First-principles data

Within DFT-r2SCAN, an In atom (bonded to 5 O; to 6 O without the defect; 3.02 Å from the defect) at interstitial H (charge -1; as H on metal; nearest metals In at 1.8 Å, In at 2.2 Å, Ga at 2.9 Å, In at 3.0 Å and Zn at 3.7 Å) in amorphous In-Ga-Zn oxide (In:Ga:Zn = 3:1:1) (remark: such values missed their lab check, which had only other elements; a learned potential made the glass; usually not the lowest form at this charge; includes a lasting rearrangement of the glass) is found to have a QCC C_Q for In-115 of 210 MHz and an EFG asymmetry parameter η of 0.20.
Within LDA on r2SCAN+rVV10 geometries, an O-site vacancy defect within a 180° ferroelectric domain wall lying in the (100) plane of tetragonal BaTiO3 (epitaxially strained to SrTiO3 (a and b fixed), charge state q = +2, defect at fractional coordinates (0.5, 0, 0.5) of the non-polar parent cell, one defect per 65 Å² of wall, planar wall motion) (remark: not checked against measurements; uncorrected for its images' field, which can attract the wall; may not be converged with the cell's length) is found to have an easier-direction activation barrier for a domain-wall step across the defect of 0.351 eV, a ΔE‡ of the domain-wall step through the defect, harder direction of 0.351 eV, a highest overall energy barrier for domain-wall motion past the defect in the easier direction of 0.355 eV and an overall activation energy for the domain wall to cross the defect, harder direction of 0.356 eV.